compound & space group & case & method & remark & IP [eV] \\
\hline
orthorhombic NaC (sodium carbide) & Immm, orthorhombic & (010) surface plane, 8.1 Å film & LDA & - & 5.25 \\
vacancy-ordered double perovskite cesium tellurium bromide(111) slab & - & 18.8 Å film & LDA & - & 6.22 \\
Sc2S2Se & Immm & (100) surface, 3.7 Å film & r²SCAN & - & 5.87 \\
RbKBrI & P4/mmm & (110) surface, 13.8 Å film & r²SCAN & - & 6.03 \\
BeZnSe2 & - & (010) film, about 8 Å thick ({110} on the underlying cubic axes), with Te for the outermost Se & r²SCAN & - & 4.83 \\
hexagonal ordered ScP$_{0.5}$As$_{0.5}$(11$\bar{2}$0) slab & P6$_{3}$/mmc, hexagonal & 7.5 Å film & HSE06 & doubtful: this k-mesh is coarse for a metal & 4.50 \\
trigonal Hf$_{2}$SnS$_{6}$ & P$\bar{3}$1m, trigonal & two-dimensional structure, 2 layers & r2SCAN+D3(BJ) & - & 6.92 \\
orthorhombic Ag$_{3}$BrI$_{2}$(010) slab & Imm2, orthorhombic & 20.2 Å film & r2SCAN+SOC & - & 5.93 \\
Ca$_{2}$MnI$_{6}$ & - & S dopant on an I site (S$_{I}$) in a sheet, 1 in 24 & r²SCAN & doubtful & 6.46 \\
In2AlNP2 & Imm2 & (010) surface, 3.9 Å film & HLE16 & - & 5.86 \\
tetragonal AgAlSe$_{2}$ (silver aluminium selenide) & P4$_{2}$/m, tetragonal & (101) surface plane, 12.9 Å film & HSE06 & - & 6.51 \\
TiCl2 & Fmm2 & sheet, 4 layers & MS1 & - & 4.18 \\